{"compound": "Ba2MgO3", "space_group": "C2/c", "method": "HSE06 hybrid DFT", "computed widest gap near the Fermi level [eV]": 5.095, "computed gap between filled and empty levels [eV]": 5.095}
{"compound": "Sc2GeSe4", "space_group": "R3m", "system": "neutral Se monovacancy (site 4 of 4), 28-atom supercell", "method": "HSE06+D3(BJ)", "computed widest gap near the Fermi level [eV]": 0.493, "computed gap between filled and empty levels [eV]": 0.493}